DFT results

gaseous InCl3, name: indium trichloride by B2GP-PLYP-D3(BJ)//ωB97X-D3(BJ) (remark: not checked against measurements) -> vertical IP 11.87 eV, adiabatic ionization energy 10.99 eV, electron affinity (vertical) 1.18 eV, AEA 2.43 eV, E(neutral) − E(anion) at the anion's equilibrium geometry 3.47 eV
hexagonal GaN, Ni interstitial, spin magnetic moments of 1 and 0 μB in charge states +1 and 0, respectively by r²SCAN (remark: such barriers missed their lab check, and real ones can be far lower) -> classical thermal barrier for electron capture from the 1D configuration-coordinate model, starting charge state +1 0.07 eV, activation barrier for capture of an electron at charge +1, Marcus model 0.02 eV, Eb (Marcus), hole capture, q = 0 0.24 eV
gas-phase reaction SnH3(OEt) → SnH2(OEt) + H by PBE0-D3(BJ) -> Sn-H bond length to the leaving ligand in the reactant 1.711 Å, total Wiberg-Mayer bond order to the leaving ligand 0.92, relaxed force constant of the dissociating bond 218 N/m, Σq_Bader over the atoms of the leaving ligand, reactant state -0.35 e, De to unrelaxed fragments 315 kJ mol⁻¹
amorphous SiO2 with 4.1 OH per nm², reaction [C5H13O2Si]* + Ru(tmm)(CO)3 → [C5H13O2Si]Ru(tmm)(CO)2* + CO (Ru(tmm)(CO)3 = tricarbonyl(trimethylenemethane)ruthenium) at a full inhibitor layer of trimethoxy(propyl)silane (bound by Si(nPr)(OMe)3 + H* → SiC5H13O2* + CH4O; 2.8 per nm²), less one molecule per cell,, 1.45 nm² cell, gas at 10 Pa by transition-state theory on HSE06-D3(BJ)//r2SCAN+rVV10 (remark: not checked against measurements; an unconfirmed saddle; one patch of a glass that a learned potential made; the slab has a lower form; with estimated vibrations) -> log10[k(250 °C)/s⁻¹] for the adsorbed precursor state reacting -8.5
4H-SiC in No. 186, Se at the C position, polytype 4H, site C_h, charge state 0 by r2SCAN + T-matrix (remark: not checked against measurements) -> ν_res for phonon scattering 5.3 THz
loss of F⁻ from SbFCl₂ on gas-phase electron attachment to leave neutral SbCl₂ by B2GP-PLYP-D3(BJ)//ωB97X-D3(BJ) (remark: not checked against measurements) -> thermodynamic threshold energy at 0 K 1.24 eV
Ga-Nb co-doped m-ZrO₂ (P21/c), 12.5 cat% Ga and 12.5 cat% Nb, zero pressure, one Zr₂₄Ga₄Nb₄O₆₄ SQS by r2SCAN+rVV10 -> Bader charge of Ga (average) 2.02 e, Bader charge of Zr (average) 2.68 e, Bader charge of Nb (average) 2.87 e, Bader charge of O (average) -1.31 e
O_i in an m-HfO₂(001) stack with Ti₃AlC(001) electrodes on both sides, at a depth of 4.1 Å into the electrode from interface 1, 7.5×10¹³ cm⁻² by LAK (remark: one site in one model) -> net atomic charge of O from Bader analysis -1.62 e